Calculated properties

| Formula | Space group | Case | Theory | Remark | Result |
|---|---|---|---|---|---|
| Nb1 Si2 | P6222, #180 | isolated 0.22 nm thick (0001) slab, 1 monolayer, 300 K, transport along [11-20] | r2SCAN meta-GGA | not checked against measurements; magnetic here, unlike the bulk, perhaps spuriously; another spin state competes | ballistic conductance per unit width for a Fermi level shift of -0.2 eV 4.31 G₀/nm; ballistic conductance per unit width for a Fermi level shift of -0.1 eV 4.57 G₀/nm; ballistic conductance per unit width for a Fermi level shift of +0.1 eV 5.03 G₀/nm; ballistic conductance per unit width for a Fermi level shift of +0.2 eV 5.36 G₀/nm |
| RuAl | Pm-3m | free-standing 0.78 nm thick (111) film, 9 atomic layers, both faces Al-terminated, with 6.5 N atoms/nm² adsorbed in an ordered layer on the top face, 300 K, current along [10-1] | RPBE on rescaled r²SCAN geometries | not checked against measurements | ballistic conductance per unit width for a Fermi level shift of -0.2 eV 5.98 G₀/nm; ballistic conductance per unit width for a Fermi level shift of -0.1 eV 5.24 G₀/nm; ballistic conductance per unit width for a Fermi level shift of +0.1 eV 4.22 G₀/nm; ballistic conductance per unit width for a Fermi level shift of +0.2 eV 4.80 G₀/nm |
| Ir1 Si1 | Pnma, #62 | isolated 0.63 nm thick (001) slab, 8 atomic layers thick, terminated on each side by Si 0.89 Å above the next Ir plane before relaxation, current in the [010] direction at 300 K | r2SCAN meta-GGA | not checked against measurements | ballistic conductance per unit width for a Fermi level shift of -0.2 eV 5.49 G₀/nm; ballistic conductance per unit width for a Fermi level shift of -0.1 eV 3.68 G₀/nm; ballistic conductance per unit width for a Fermi level shift of +0.1 eV 4.80 G₀/nm; ballistic conductance per unit width for a Fermi level shift of +0.2 eV 5.58 G₀/nm |
| W | Im-3m, #229 | isolated 3.01 nm thick (100) slab, 19-layer slab at 300 K, current in the [001] direction | r2SCAN meta-GGA | not checked against measurements | ballistic conductance per unit width for a Fermi level shift of -0.2 eV 24.4 G₀/nm; ballistic conductance per unit width for a Fermi level shift of -0.1 eV 25.3 G₀/nm; ballistic conductance per unit width for a Fermi level shift of +0.1 eV 26.2 G₀/nm; ballistic conductance per unit width for a Fermi level shift of +0.2 eV 24.5 G₀/nm |
| Ir | Fm-3m, #225 | isolated 0.67 nm thick (111) slab, slab of 3 atomic layers, ordered F adlayer (7.8 atoms/nm²) on the top surface, 300 K, transport along [10-1] | PBEsol + non-self-consistent spin-orbit coupling on rescaled r²SCAN geometries | not checked against measurements | ballistic conductance normalised to width 12.7 G₀/nm; Sharvin conductance per unit cross section GSh/A 1.48 ×10¹⁵ S/m²; ballistic conductance per unit area normalised by its bulk value 0.763; σ/σ_bulk in the constant relaxation time approximation with τ = τ_bulk 0.493; ballistic conductance normalized to the clean-film value in the same crystallographic direction 0.732 |
| Ni1 Si1 | Pnma, #62 | isolated 0.83 nm thick (010) slab, 5-layer slab at 300 K, current in the [001] direction | PBEsol on rescaled r²SCAN geometries | not checked against measurements | ballistic conductance per unit width for a Fermi level shift of -0.2 eV 4.50 G₀/nm; ballistic conductance per unit width for a Fermi level shift of -0.1 eV 4.32 G₀/nm; ballistic conductance per unit width for a Fermi level shift of +0.1 eV 5.91 G₀/nm; ballistic conductance per unit width for a Fermi level shift of +0.2 eV 6.41 G₀/nm |
| Rh | Fm-3m | free-standing 1.35 nm thick (110) film, 10 atomic layers, 300 K, current along [001] | RPBE on rescaled r²SCAN geometries | not checked against measurements; functionals differ widely on its moments | ballistic conductance per unit width for a Fermi level shift of -0.2 eV 23.4 G₀/nm; ballistic conductance per unit width for a Fermi level shift of -0.1 eV 23.4 G₀/nm; ballistic conductance per unit width for a Fermi level shift of +0.1 eV 25.7 G₀/nm; ballistic conductance per unit width for a Fermi level shift of +0.2 eV 29.0 G₀/nm |
| Mo | Im-3m, #229 | isolated 1.73 nm thick (100) slab, 11-layer slab at 300 K, current in the [011] direction | RPBE on rescaled r²SCAN geometries | not checked against measurements | ballistic conductance per unit width for a Fermi level shift of -0.2 eV 17.0 G₀/nm; ballistic conductance per unit width for a Fermi level shift of -0.1 eV 17.8 G₀/nm; ballistic conductance per unit width for a Fermi level shift of +0.1 eV 19.4 G₀/nm; ballistic conductance per unit width for a Fermi level shift of +0.2 eV 21.3 G₀/nm |
| TiN | Fm-3m | free-standing 0.21 nm thick (100) film, 1 atomic layer, 300 K, current along [001] | RPBE on rescaled r²SCAN geometries | not checked against measurements | ballistic conductance normalised to width 2.66 G₀/nm; Sharvin conductance per unit cross section GSh/A 0.964 ×10¹⁵ S/m²; ballistic conductance per unit area normalised by its bulk value 0.878; σ/σ_bulk in the constant relaxation time approximation with τ = τ_bulk 0.500; percentage of ballistic conductance carried by majority-spin electrons 86 % |
| Ag | Fm-3m, #225 | isolated 1.19 nm thick (111) slab, 5-layer slab at 300 K, current in the [1-21] direction | r2SCAN meta-GGA | not checked against measurements | ballistic conductance per unit width for a Fermi level shift of -0.2 eV 13.1 G₀/nm; ballistic conductance per unit width for a Fermi level shift of -0.1 eV 13.2 G₀/nm; ballistic conductance per unit width for a Fermi level shift of +0.1 eV 13.3 G₀/nm; ballistic conductance per unit width for a Fermi level shift of +0.2 eV 13.3 G₀/nm |
| Mo1 Si2 | I4/mmm, #139 | isolated 1.17 nm thick (001) slab, 9 atomic layers thick, terminated on each side by Si 1.29 Å above the next Mo plane before relaxation, current in the [110] direction at 300 K | r2SCAN meta-GGA | not checked against measurements | ballistic conductance per unit width for a Fermi level shift of -0.2 eV 6.19 G₀/nm; ballistic conductance per unit width for a Fermi level shift of -0.1 eV 3.38 G₀/nm; ballistic conductance per unit width for a Fermi level shift of +0.1 eV 4.61 G₀/nm; ballistic conductance per unit width for a Fermi level shift of +0.2 eV 5.29 G₀/nm |
| Al3 Sc1 | Pm-3m, #221 | isolated 0.47 nm thick (111) slab, 2-layer slab at 300 K, current in the [1-21] direction | PBEsol on rescaled r²SCAN geometries | not checked against measurements | ballistic conductance per unit width for a Fermi level shift of -0.2 eV 5.86 G₀/nm; ballistic conductance per unit width for a Fermi level shift of -0.1 eV 5.45 G₀/nm; ballistic conductance per unit width for a Fermi level shift of +0.1 eV 4.90 G₀/nm; ballistic conductance per unit width for a Fermi level shift of +0.2 eV 4.50 G₀/nm |
| Co1 Si2 | Fm-3m, #225 | isolated 1.23 nm thick (111) slab, 12-atomic-layer slab, both surfaces Si-terminated, unrelaxed spacing of 0.77 Å to the subsurface Co layer, ordered H adlayer (8.2 atoms/nm²) on the top surface, T = 300 K, transport along [10-1] | r2SCAN meta-GGA | not checked against measurements | ballistic conductance per unit width for a Fermi level shift of -0.2 eV 11.4 G₀/nm; ballistic conductance per unit width for a Fermi level shift of -0.1 eV 11.6 G₀/nm; ballistic conductance per unit width for a Fermi level shift of +0.1 eV 10.2 G₀/nm; ballistic conductance per unit width for a Fermi level shift of +0.2 eV 9.42 G₀/nm |
| Ta | Im-3m | free-standing 0.7 nm thick (110) film, 3 atomic layers, 300 K, current along [1-1-1] | RPBE on rescaled r²SCAN geometries | not checked against measurements | ballistic conductance normalised to width 12.9 G₀/nm; Sharvin conductance per unit cross section GSh/A 1.41 ×10¹⁵ S/m²; ballistic conductance per unit area normalised by its bulk value 0.836; σ/σ_bulk in the constant relaxation time approximation with τ = τ_bulk 0.730 |
| NiAl | Pm-3m | free-standing 0.74 nm thick (111) film, 9 atomic layers, both faces Al-terminated, with 7.1 H atoms/nm² adsorbed in an ordered layer on the top face, 300 K, current along [10-1] | RPBE on rescaled r²SCAN geometries | not checked against measurements | ballistic conductance per unit width for a Fermi level shift of -0.2 eV 7.26 G₀/nm; ballistic conductance per unit width for a Fermi level shift of -0.1 eV 6.77 G₀/nm; ballistic conductance per unit width for a Fermi level shift of +0.1 eV 7.16 G₀/nm; ballistic conductance per unit width for a Fermi level shift of +0.2 eV 7.18 G₀/nm |
| Al1 Ir1 | Pm-3m, #221 | isolated 1.12 nm thick (111) slab, thickness 13 atomic layers, two Al-terminated surfaces, T = 300 K, I ∥ [10-1] | RPBE on rescaled r²SCAN geometries | not checked against measurements | ballistic conductance normalised to width 7.45 G₀/nm; Sharvin conductance per unit cross section GSh/A 0.508 ×10¹⁵ S/m²; ballistic conductance per unit area normalised by its bulk value 1.58; σ/σ_bulk in the constant relaxation time approximation with τ = τ_bulk 1.18 |
| Ru2 Si1 | Pnma, #62 | isolated 0.44 nm thick (100) slab, 10 atomic layers thick, terminated on each side by Ru 0.18 Å above the next Si plane before relaxation, current in the [001] direction at 300 K | PBEsol + non-self-consistent spin-orbit coupling on rescaled r²SCAN geometries | not checked against measurements; functionals differ widely on its moments | ballistic conductance normalised to width 2.79 G₀/nm; Sharvin conductance per unit cross section GSh/A 0.495 ×10¹⁵ S/m²; ballistic conductance per unit area normalised by its bulk value 0.969; σ/σ_bulk in the constant relaxation time approximation with τ = τ_bulk 0.518 |
| Ru | P63/mmc, #194 | isolated 1.88 nm thick (10-10) slab, thickness 16 atomic layers, two Ru-terminated surfaces, each cut 0.78 Å above the underlying layer, T = 300 K, I ∥ [1-210] | r2SCAN meta-GGA | not checked against measurements; magnetic here, unlike the bulk, perhaps spuriously; functionals differ widely on its moments | ballistic conductance per unit width for a Fermi level shift of -0.2 eV 32.0 G₀/nm; ballistic conductance per unit width for a Fermi level shift of -0.1 eV 32.2 G₀/nm; ballistic conductance per unit width for a Fermi level shift of +0.1 eV 30.7 G₀/nm; ballistic conductance per unit width for a Fermi level shift of +0.2 eV 30.5 G₀/nm |
| Au | Fm-3m, #225 | isolated 0.24 nm thick (111) slab, 1 monolayer, 300 K, transport along [10-1] | RPBE on rescaled r²SCAN geometries | not checked against measurements | ballistic conductance normalised to width 3.05 G₀/nm; Sharvin conductance per unit cross section GSh/A 0.975 ×10¹⁵ S/m²; ballistic conductance per unit area normalised by its bulk value 1.12; σ/σ_bulk in the constant relaxation time approximation with τ = τ_bulk 1.28 |
| Pt | Fm-3m, #225 | isolated 1.11 nm thick (110) slab, 8-layer slab at 300 K, current in the [001] direction | r²SCAN on rescaled PBEsol geometries | not checked against measurements | ballistic conductance per unit width for a Fermi level shift of -0.2 eV 24.7 G₀/nm; ballistic conductance per unit width for a Fermi level shift of -0.1 eV 24.8 G₀/nm; ballistic conductance per unit width for a Fermi level shift of +0.1 eV 19.7 G₀/nm; ballistic conductance per unit width for a Fermi level shift of +0.2 eV 15.9 G₀/nm |
| Nb1 P1 | I41md, #109 | isolated 0.44 nm thick (112) slab, asymmetric slab of 4 atomic layers, Nb-terminated top surface, T = 300 K, transport along [11-1] | r2SCAN meta-GGA | not checked against measurements; gapped, so only thermal carriers conduct and the value is very unsure | ballistic conductance normalised to width 0.0944 G₀/nm; Sharvin conductance per unit cross section GSh/A 0.0167 ×10¹⁵ S/m²; ballistic conductance per unit area normalised by its bulk value 0.472; σ/σ_bulk in the constant relaxation time approximation with τ = τ_bulk 0.272 |
| Mo1 P1 | P-6m2, #187 | isolated 3.02 nm thick (0001) slab, thickness 19 atomic layers, two Mo-terminated surfaces, T = 300 K, I ∥ [11-20] | RPBE on rescaled r²SCAN geometries | not checked against measurements | ballistic conductance normalised to width 23.3 G₀/nm; Sharvin conductance per unit cross section GSh/A 0.594 ×10¹⁵ S/m²; ballistic conductance per unit area normalised by its bulk value 0.984; σ/σ_bulk in the constant relaxation time approximation with τ = τ_bulk 0.701 |
| N1 Ta1 | P-6m2, #187 | isolated 0.51 nm thick (10-10) slab, asymmetric slab of 4 atomic layers, Ta-terminated top surface, T = 300 K, transport along [1-210] | PBEsol + non-self-consistent spin-orbit coupling on rescaled r²SCAN geometries | not checked against measurements; a lower magnetic state may have been missed | ballistic conductance normalised to width 5.34 G₀/nm; Sharvin conductance per unit cross section GSh/A 0.816 ×10¹⁵ S/m²; ballistic conductance per unit area normalised by its bulk value 43.0; σ/σ_bulk in the constant relaxation time approximation with τ = τ_bulk 50.4 |
| TiSi | Pnma | free-standing 1.3 nm thick (100) film, 16 atomic layers, both faces Ti-terminated and cut 0.86 Å above the next Si layer, 300 K, current along [010] | RPBE on rescaled r²SCAN geometries | not checked against measurements; very sensitive to the Fermi level | ballistic conductance per unit width for a Fermi level shift of -0.2 eV 5.27 G₀/nm; ballistic conductance per unit width for a Fermi level shift of -0.1 eV 4.54 G₀/nm; ballistic conductance per unit width for a Fermi level shift of +0.1 eV 3.92 G₀/nm; ballistic conductance per unit width for a Fermi level shift of +0.2 eV 5.03 G₀/nm |